Calculated properties

the gas-phase protolysis InCp + PH3 → In(PH2) + CpH; CCSD(T)//ωB97X-D3(BJ) (remark: the same calculation in ωB97M-V missed its lab check on activation energies; its basis overbinds saddles with such heavy atoms, so the barrier is probably too low); 298 K activation enthalpy for the singlet channel measured from the separated-reactant asymptote: 142.7 kJ/mol
abstraction Ti(CH3)Cl3(g) + H(g) → Ti(CH2)Cl3(g) + H2(g); r2SCAN-D4//ωB97X-D3(BJ) (remark: the same calculation in ωB97M-V missed its lab check on activation energies); activation enthalpy ΔH‡ at 298 K for the doublet pathway from isolated reactants: -1.6 kJ/mol
the gas-phase protolysis GeH(NH2)3 + NH3 → Ge(NH2)4 + H2; r2SCAN-D4//ωB97X-D3(BJ) (remark: the same calculation in ωB97M-V missed its lab check on activation energies); 298 K activation enthalpy for the singlet channel measured from the separated-reactant asymptote: 139.0 kJ/mol
the gas-phase silylation ReF6 + Si2Cl6 → Re(SiCl3)F5 + SiCl3F; PW6B95-D3(BJ)//ωB97X-D3(BJ) (remark: not checked against measurements; strong spin-orbit coupling is left out); activation enthalpy ΔH‡ at 298 K for the doublet pathway from isolated reactants: 206.6 kJ/mol
the gas-phase abstraction Rh(EtCp)(cod) + H → Rh(cyclo[CH2CH2CHCHCH2CHCHCH])(EtCp) + H2, cod: 1,5-cyclooctadiene; ωB97M-V//ωB97X-D3(BJ) (remark: this method missed its lab check on activation energies); activation enthalpy ΔH‡ at 298 K for the doublet pathway from isolated reactants: 14.4 kJ/mol
gas-phase reaction between MoOCl3 and HI yielding the addition product Mo(OH)Cl3I; ωB97M-V//ωB97X-D3(BJ) (remark: not checked against measurements); activation enthalpy ΔH‡ at 298 K for the doublet pathway from isolated reactants: 57.6 kJ/mol
the gas-phase ligand exchange SiH2ClCH3 + SiH4 → SiH3Cl + SiH3CH3; r2SCAN-D4//ωB97X-D3(BJ) (remark: not checked against measurements); 298 K activation enthalpy for the singlet channel measured from the separated-reactant asymptote: 256.0 kJ/mol
gas-phase abstraction Ru(butadiene)(ethylbenzene) + NH2 -> Ru(cyclo[C(CH2CH2)CHCHCHCHCH])(CH2CHCHCH2) + NH3, PhEt: ethylbenzene; PW6B95-D3(BJ)//ωB97X-D3(BJ) (remark: the same calculation in ωB97M-V missed its lab check on activation energies); activation enthalpy ΔH‡ at 298 K for the doublet pathway from isolated reactants: 19.9 kJ/mol
protonolysis channel of the gas-phase WBr5 + (CH3)3CNH2 reaction leading to W((CH3)3CNH)Br4 + HBr; PBE0-D3(BJ)//ωB97X-D3(BJ) (remark: the same calculation in ωB97M-V missed its lab check on activation energies; strong spin-orbit coupling is left out); activation enthalpy ΔH‡ at 298 K for the doublet pathway from isolated reactants: 13.8 kJ/mol
gas-phase abstraction Cu(P(CH3)3)(acac) + CH3 → Cu(CH3C(O)CHC(CH2)O)(P(CH3)3) + CH4, acac: acetylacetonate; r2SCAN-D4//ωB97X-D3(BJ) (remark: the same calculation in ωB97M-V missed its lab check on activation energies); activation enthalpy ΔH‡ at 298 K for the doublet pathway from isolated reactants: 23.4 kJ/mol
reaction of SiH2I2 with (CH3)2NNH2 to form SiH2INHN(CH3)2 and HI in the gas phase; ωB97M-V//ωB97X-D3(BJ) (remark: this method missed its lab check on activation energies); 298 K activation enthalpy for the singlet channel measured from the separated-reactant asymptote: 8.8 kJ/mol
gas-phase oxygen transfer Rh(acac)(cod) + N2O → RhO(acac)(cod) + N2, acac: acetylacetonate, cod: 1,5-cyclooctadiene; ωB97M-V//ωB97X-D3(BJ) (remark: this method missed its lab check on activation energies; a far lower saddle may exist); H(TS) − H(separated reactants) at 298 K on the triplet (S = 1) surface: 165.3 kJ/mol
gas-phase protolysis SiH3N(CH3)2 + (CH3)2NNH2 → SiH2(N(CH3)2)(NHN(CH3)2) + H2; PW6B95-D3(BJ)//ωB97X-D3(BJ) (remark: the same calculation in ωB97M-V missed its lab check on activation energies); 298 K activation enthalpy for the singlet channel measured from the separated-reactant asymptote: 137.9 kJ/mol
the gas-phase protolysis RhF6 + CH3CH(CH3)OH → Rh(CH3CH(CH3)O)F5 + HF; ωB97M-V//ωB97X-D3(BJ) (remark: this method missed its lab check on activation energies); transition-state enthalpy relative to the free reactants at 298 K for the quartet pathway: -64.7 kJ/mol
reaction of BH(CH3)2 with H2 to form BH2CH3 and CH4 in the gas phase; CCSD(T)//ωB97X-D3(BJ) (remark: the same calculation in ωB97M-V missed its lab check on activation energies); 298 K activation enthalpy for the singlet channel measured from the separated-reactant asymptote: 103.4 kJ/mol
gas-phase ligand exchange Al(CH3CH(CH3)O)(CH3)2 + SiCl(CH3)3 → Al(CH3)2Cl + Si(CH3)3(OCH(CH3)2); ωB97M-V//ωB97X-D3(BJ) (remark: not checked against measurements); 298 K activation enthalpy for the singlet channel measured from the separated-reactant asymptote: -18.5 kJ/mol
the gas-phase ligand exchange GeH2Cl2 + AlH3 → GeH3Cl + AlH2Cl; ωB97M-V//ωB97X-D3(BJ) (remark: not checked against measurements); 298 K activation enthalpy for the singlet channel measured from the separated-reactant asymptote: -11.0 kJ/mol
gas-phase H2O activation by Ir(CH2CHCH2)(CO)2 through oxidative addition to yield IrH(CH2CHCH2)(OH)(CO)2; ωB97M-V//ωB97X-D3(BJ) (remark: this method missed its lab check on activation energies); 298 K activation enthalpy for the singlet channel measured from the separated-reactant asymptote: 142.6 kJ/mol
gas-phase protolysis SiH(N(CH3)2)3 + HCl → SiHCl(N(CH3)2)2 + HN(CH3)2; ωB97M-V//ωB97X-D3(BJ) (remark: this method missed its lab check on activation energies); 298 K activation enthalpy for the singlet channel measured from the separated-reactant asymptote: 1.3 kJ/mol
reaction of RuOF4 with HCOOH to form RuO(HCOO)F3 and HF in the gas phase; ωB97M-V//ωB97X-D3(BJ) (ωB97X-V for some structures) (remark: this method missed its lab check on activation energies; the saddle lies below the separated products); 298 K activation enthalpy for the singlet channel measured from the separated-reactant asymptote: -21.9 kJ/mol
gas-phase metathesis reaction Co(C5H7O2)2 + SiH2Cl2 ⟶ Co(C5H7O2)Cl + SiH2ClOC(CH3)(CHC(CH3)(O)), acac: acetylacetonate; r2SCAN-D4//ωB97X-D3(BJ) (remark: not checked against measurements; the saddle lies below the separated products); transition-state enthalpy relative to the free reactants at 298 K for the quartet pathway: 25.7 kJ/mol
gas-phase protolysis MoO2(acac)2 + HI → MoO2(acac)I + Hacac, Hacac: acetylacetone (enol), acac: acetylacetonate; ωB97M-V//ωB97X-D3(BJ) (remark: this method missed its lab check on activation energies); 298 K activation enthalpy for the singlet channel measured from the separated-reactant asymptote: 52.1 kJ/mol
gas-phase silylation Cu(hfac)(cod) + SiH4 → Cu(SiH3)(cod) + Hhfac, Hhfac: hexafluoroacetylacetone (enol), cod: 1,5-cyclooctadiene, hfac: hexafluoroacetylacetonate; ωB97M-V//ωB97X-D3(BJ) (remark: not checked against measurements; the saddle lies below the separated products); 298 K activation enthalpy for the singlet channel measured from the separated-reactant asymptote: 122.0 kJ/mol
gas-phase abstraction pathway from SiH2I2 + SiCl3 to SiH2I + SiCl3I; ωB97M-V//ωB97X-D3(BJ) (remark: this method missed its lab check on activation energies); activation enthalpy ΔH‡ at 298 K for the doublet pathway from isolated reactants: 16.1 kJ/mol